Calculated properties

ωB97X-D3(BJ) run on gaseous WFCl5, name: pentachlorofluorotungsten finished: Hirshfeld partial charge on tungsten = 0.63 e, Hirshfeld partial charge on fluorine = -0.17 e, minimum Hirshfeld charge on a single Cl atom = -0.10 e, max. Hirshfeld charge on one Cl atom = -0.09 e